DFT results

Task: estimate the r2SCAN meta-GGA result for the (110) tetragonal SrIr2Al9 surface [I4_1/amd, No. 141].
Answer: E_surf 1.1 J m-2

Task: estimate the r2SCAN meta-GGA result for the (131) alpha-zinc orthovanadate surface.
Answer: E_surf 0.7 J m-2

Task: estimate the r2SCAN meta-GGA result for the (0001) surface of Hf5Al3N [P63/mcm].
Answer: E_surf 2.1 J m-2

Q: What does r²SCAN+rVV10 give for the (101) surface of Pd7Se4 [P21212] (remark: perhaps lowered by a distortion)?
A: The E_surf is 1.1 J m-2.

Task: estimate the r2SCAN meta-GGA result for the (100) surface of Sc2Zr3Ge4 [Pnma] (remark: perhaps lowered by a distortion).
Answer: E_surf 1.5 J m-2

Task: estimate the r2SCAN meta-GGA result for the (11-20) surface of CsSbF6 [R-3].
Answer: E_surf 0.1 J m-2

Task: estimate the r2SCAN meta-GGA result for the (31-1) monoclinic Ag16HgCd7Si8S32 surface [Cm, No. 8] (remark: perhaps lowered by a distortion).
Answer: E_surf 0.5 J m-2

Q: What does r2SCAN meta-GGA give for the (310) half-Heusler ScPdSb surface?
A: The E_surf is 1.4 J m-2.

Task: estimate the r2SCAN meta-GGA result for the (201) orthorhombic YIrGe surface [Pnma, No. 62].
Answer: E_surf 1.5 J m-2

Q: What does r²SCAN+rVV10 give for the (100) rhodium surface?
A: The E_surf is 3.1 J m-2.

Task: estimate the r²SCAN+rVV10 result for the (010) orthorhombic Sc(SH)S surface [Cmc2_1, No. 36].
Answer: E_surf 0.1 J m-2

Task: estimate the r2SCAN meta-GGA result for the (11-20) hexagonal Zr2IrAl3 surface [P6_3/mmc, No. 194].
Answer: E_surf 1.9 J m-2

Task: estimate the r2SCAN meta-GGA result for the (20-21) hexagonal ScAgGe surface [P-62m, No. 189].
Answer: E_surf 1.3 J m-2

Task: estimate the r2SCAN meta-GGA result for the (101) monoclinic InAl2As3 surface [Cc, No. 9].
Answer: E_surf 0.8 J m-2

Task: estimate the r²SCAN+rVV10 result for the (001) tetragonal Y2BC2 surface [I4/mmm, No. 139].
Answer: E_surf 1.9 J m-2

Task: estimate the r2SCAN meta-GGA result for the (11-21) hexagonal CaCu3Al2 surface [P6/mmm, No. 191].
Answer: E_surf 1.2 J m-2